DFT results

| Crystal | Space group | System | Functional | Remark | Result |
|---|---|---|---|---|---|
| α-quartz GeO₂ | P3₁21, #152 | Hf at the Ge position neighboring Si at the Ge position, charge +1, spin 1/2, about C1 symmetry, nucleus: Ge with 4 O at 1.73 to 1.76 Å, 3.48 Å from the atom with the most spin | r²SCAN on HSE06 geometries | HSE06, which gave the structure, may spread the hole too far | C_Q(⁷³Ge) -24.7 MHz; Voronoi atomic spin population ρ -0.002 electrons |
| A-type La₂O₃ | - | F at the O position neighboring Ge at the La position, charge +1, spin 1/2, on the O site with 6 La at a mean 2.73 Å, about Cs symmetry, nucleus: Ge with 4 O at 1.88 to 1.93 Å, part of the defect and with the most spin | DD-PBE0 on HSE06 geometries | this charge is never the stable one | C_Q(⁷³Ge) 24.8 MHz; Voronoi atomic spin population ρ 0.425 electrons |
| corundum (Al₂O₃) | - | Ge at the Al position neighboring Mg at the Al position, charge +1, spin 1/2, about C1 symmetry, nucleus: Ge with 6 O at 1.86 to 1.95 Å, part of the defect, 4.0 Å from the atom with the most spin | DD-PBE0 on HSE06 geometries | HSE06, which gave the structure, may spread the hole too far | C_Q(⁷³Ge) -6.57 MHz; Voronoi atomic spin population ρ 0.000 electrons |
| wurtzite AlN | P6₃mc, #186 | B at the Al position neighboring Ge at the Al position, charge 0, spin 1/2, about C1 symmetry, nucleus: Ge with 4 N at 1.95 to 2.08 Å, part of the defect and with the most spin | r²SCAN on HSE06 geometries | this charge is never the stable one | C_Q(⁷³Ge) 25.2 MHz; Voronoi atomic spin population ρ 0.288 electrons |
| baddeleyite (ZrO₂) | - | Ge at the Zr position neighboring Ta at the Zr position, charge 0, spin 1/2, about C1 symmetry, nucleus: Ge with 3 O at 1.84 to 1.86 Å, part of the defect and with the most spin | HSE06 | this charge is never the stable one | C_Q(⁷³Ge) 31.0 MHz; quadrupolar asymmetry parameter η_Q 0.48; Voronoi atomic spin population ρ 0.488 electrons; l = 0 projected spin population in the atom's PAW sphere 0.296 electrons; p-orbital spin population in the atom's PAW sphere 0.142 electrons; d-orbital spin population in the atom's PAW sphere -0.001 electrons |